DFT results

compound & space group & system & theory & remark & result \\
\hline
Na₂LiN₃C₃O₃ & #8 & - & PBEsol & doubtful: it includes the strain energy of another functional's geometry & ΔE_mix vs. R3m NaNCO and R3m LiNCO 5.295 meV/atom \\
graphite (C) & #194 & neutral monovacancy (site 1 of 2), 48-atom cell, from the pure elements & vdW-DF-C09 & doubtful: it includes the strain energy of another functional's geometry & defect formation energy 8.05 eV \\